Computed values

1. ZnEt2 adsorbed on fluorinated bixbyite Y2O3(111), with 9.3 F per nm², undissociated, 0.52 molecules/nm²: r²SCAN+rVV10 (remark: one of several forms of this termination) substrate deformation energy E_def,sub 0.17 eV, ΔE_def of the adsorbate 0.44 eV, interaction energy of the strained adsorbate and surface in the distortion/interaction analysis -1.63 eV, nonlocal correlation contribution to the adsorption energy (dispersion) -0.39 eV
2. Hf(MeCp)2Me(OMe) adsorbed on amorphous SiO2 with 4.1 Si-CH3 per nm², undissociated, 0.69 molecules/nm²: r²SCAN+rVV10 (remark: one small patch, and a learned potential made the glass) substrate deformation energy E_def,sub 0.01 eV, nonlocal correlation contribution to the adsorption energy (dispersion) -0.60 eV